* AlN (0001) face with adsorbed fluorine (F/top-layer Al atomic ratio = 0.75), surface Al atom (bonded to 3 N, and to Cl of the adsorbate; 1.8 Å below the adsorbate-free surface's top heavy atom; one of 2 alike) beside intact adsorbed BCl3, surface coverage 1.00 nm⁻²: HSE06 ΔSCF on r2SCAN+rVV10 geometries (remark: its lab check passed, but had no case like this; the slab has an unscreened polarization field; the slab's own field lowers the top's lines by roughly 0.55 eV against the substrate's; a bond of the surface opens) Al 2p3/2 core-level shift with respect to the substrate line 0.30 eV
* clean α-Al2O3(0001) slab, surface Al atom (bonded to 3 O, and to Br of the adsorbate; 0.4 Å above the adsorbate-free surface's top heavy atom; one of 3 alike) beside intact adsorbed TiBr4, surface coverage 0.73 nm⁻²: PBEsol ΔSCF on r2SCAN+rVV10 geometries (remark: its lab check passed, but had no case like this; partly dissociated, with a bond stretched by over 18%) Al 2p3/2 core-level shift with respect to the substrate line 0.30 eV